PBEsol + Landauer transport gives the Zn-decorated (101̄1)[12̄10] symmetric tilt grain boundary in hcp Ru (solute in place of Ru, solute density per area 7.6 nm⁻²) (remark: the same calculation in r2SCAN missed its lab check on pure metals' clean boundaries; may not be converged) a segregation-induced change in GB specific resistance of 0.197 fΩ m², a specific resistance of 0.480 fΩ m², a ⟨R⟩, average electron reflection probability of 43.7 % and an area-normalised Landauer conductance, G/A of 0.9097 ×10¹⁵ S/m².
LAK + Landauer transport predicts that a NiAl bicrystal (CsCl structure type) with Ni atoms replaced by Cu at its Σ9 (221)[11̄0] symmetric tilt boundary (1.35 at/nm² of solute) (remark: the same calculation in r2SCAN missed its lab check on pure metals' clean boundaries; a lower structure may exist; may not be converged) has a segregation-induced change in GB specific resistance of -0.040 fΩ m², a specific resistance of 1.14 fΩ m², a ⟨R⟩, average electron reflection probability of 54.6 % and an area-normalised Landauer conductance, G/A of 0.4803 ×10¹⁵ S/m².
LAK + Landauer transport gives F at the Σ3 (111)[1-10] symmetric tilt grain boundary in bcc Mo (interstitial, 1.45 solute atoms per nm²) (remark: the same calculation in r2SCAN missed its lab check on pure metals' clean boundaries; may not be converged) a segregation-induced change in GB specific resistance of 0.049 fΩ m², a specific resistance of 0.856 fΩ m², a ⟨R⟩, average electron reflection probability of 49.9 % and an area-normalised Landauer conductance, G/A of 0.5824 ×10¹⁵ S/m².
LAK + Landauer transport predicts that H at the Σ17 (410)[001] symmetric tilt grain boundary in fcc Cu (interstitial, 1.26 solute atoms/nm²) (remark: the same calculation in r2SCAN missed its lab check on pure metals' clean boundaries; may not be converged) has a segregation-induced change in GB specific resistance of 0.024 fΩ m², a specific resistance of 0.158 fΩ m², a ⟨R⟩, average electron reflection probability of 15.1 % and an area-normalised Landauer conductance, G/A of 0.9606 ×10¹⁵ S/m².
PBEsol + Landauer transport predicts that H at the Σ11 (113)[11̄0] symmetric tilt grain boundary in fcc Ir (interstitial, 2.72 solute atoms/nm²) (remark: the same calculation in r2SCAN missed its lab check on pure metals' clean boundaries; may not be converged) has a segregation-induced change in GB specific resistance of 0.005 fΩ m², a specific resistance of 0.284 fΩ m², a ⟨R⟩, average electron reflection probability of 36.8 % and an area-normalised Landauer conductance, G/A of 1.296 ×10¹⁵ S/m².
PBEsol + Landauer transport gives H impurity at the fcc Rh Σ9 (221)[11̄0] symmetric tilt GB (interstitial, 1.15 solute atoms/nm²) (remark: the same calculation in r2SCAN missed its lab check on pure metals' clean boundaries; may not be converged) a segregation-induced change in GB specific resistance of 0.001 fΩ m², a specific resistance of 0.409 fΩ m², a ⟨R⟩, average electron reflection probability of 47.9 % and an area-normalised Landauer conductance, G/A of 1.170 ×10¹⁵ S/m².
PBEsol + Landauer transport gives P_Cu substitution at the (101)[010] STGB in θ-CuAl₂ (1.08 at/nm² of solute) (remark: the same calculation in r2SCAN missed its lab check on pure metals' clean boundaries; a lower structure of the clean boundary exists; the solute hardly binds there; the solute's site lies off the boundary plane; may not be converged) a segregation-induced change in GB specific resistance of 0.123 fΩ m², a specific resistance of 0.761 fΩ m², a ⟨R⟩, average electron reflection probability of 43.5 % and an area-normalised Landauer conductance, G/A of 0.5716 ×10¹⁵ S/m².
LAK + Landauer transport predicts that an H interstitial at the Σ3 (111)[11̄0] symmetric tilt grain boundary of CsCl-type RuAl (1.62 at/nm² of solute) (remark: the same calculation in r2SCAN missed its lab check on pure metals' clean boundaries; may not be converged) has a segregation-induced change in GB specific resistance of 0.050 fΩ m², a specific resistance of 1.58 fΩ m², a ⟨R⟩, average electron reflection probability of 68.6 % and an area-normalised Landauer conductance, G/A of 0.4353 ×10¹⁵ S/m².